Crystal; Space group; Case; Functional; Remark; Result
amorphous InGaZnO4; -; "Zn atom (neighbours O at 1.92, 1.99, 2.25 and 2.37 Å; H at 1.72 Å; nearest metal Ga at 3.03 Å; 1.72 Å from the defect) at an O vacancy holding one H (charge +1; as H on metal; the missing O was bonded to 3 In and 1 Zn; nearest metals Zn at 2.1 Å, In at 2.1 Å, In at 2.6 Å, In at 2.8 Å and Ga at 3.0 Å)"; r2SCAN ΔSCF; "not checked against measurements; a learned potential made the glass; the structure isn't a minimum in HSE06; without the cell's charged background, about 0.2 eV higher per unit of positive charge"; Zn 2p core-level binding energy shift relative to the Zn average in the defect-free film 0.24 eV
wurtzite ZnO; P63mc; native Zn interstitial neighboring O-site S (Zn_i–S_O), charge +2, atom: Zn with 5 O at 2.01 to 2.51 Å, 1 S at 2.40 Å and 6 Zn at 2.46 to 2.69 Å, part of the defect; HSE06 ΔSCF on r2SCAN geometries; such values missed their lab check, which had only other elements; ΔBE(Zn 2p) vs. defect-free bulk 2.28 eV
In-Zn-O in the amorphous phase (In:Zn at. ratio 1:3); -; "Zn atom (neighbours O at 1.98, 2.06, 2.08 and 2.32 Å; H at 1.71 Å; nearest metal Zn at 2.82 Å; 1.71 Å from the defect) at interstitial H (charge -1; as H on metal; nearest metals Zn at 1.7 Å, Zn at 1.8 Å, In at 2.7 Å, Zn at 2.7 Å and Zn at 2.9 Å)"; HSE06 ΔSCF on r2SCAN geometries; "not checked against measurements; a learned potential made the glass; usually not the lowest form at this charge; without the cell's charged background, about 0.2 eV higher per unit of positive charge"; Zn 2p core-level binding energy shift relative to the Zn average in the defect-free film 0.13 eV
amorphous 1:1:4 indium-gallium-zinc oxide; -; "Zn atom (neighbours O at 1.96, 1.98, 1.99 and 2.01 Å; nearest metal Zn at 2.89 Å; 2.5 Å from the defect) at interstitial H (charge +1; as a hydroxyl; nearest metals Zn at 2.3 Å, Zn at 2.5 Å, Zn at 2.5 Å, In at 2.6 Å and Ga at 2.7 Å)"; HSE06 ΔSCF on r2SCAN geometries; "not checked against measurements; a learned potential made the glass; without the cell's charged background, about 0.2 eV higher per unit of positive charge"; Zn 2p core-level binding energy shift relative to the Zn average in the defect-free film 0.40 eV
amorphous 1:3:6 indium-gallium-zinc oxide; -; "Zn atom (neighbours O at 1.90, 2.00, 2.02 and 2.04 Å; nearest metal Zn at 2.97 Å), undefected host, quenched structure no. 1"; HSE06 ΔSCF on r2SCAN geometries; "not checked against measurements; a learned potential made the glass"; Zn 2p core-level binding energy shift relative to the Zn average in the defect-free film -0.09 eV